First-principles data

Task: estimate the DFT-r2SCAN result for interstitial H in ZnTe (space group F-43m) (net spin 1 μB at charge 0 and 0 μB at charge -1) (remark: one charge is never the lowest (negative U); one vibration describes it poorly; the carrier changes its orbital on the way; from an extrapolated curve; such barriers missed their lab check, and real ones can be far lower).
Answer: electron capture barrier from Marcus theory (initial charge state 0) 0.00 eV, classical hole capture barrier at charge -1 from the configuration coordinate diagram 0.25 eV and hole capture barrier from Marcus theory (initial charge state -1) 0.15 eV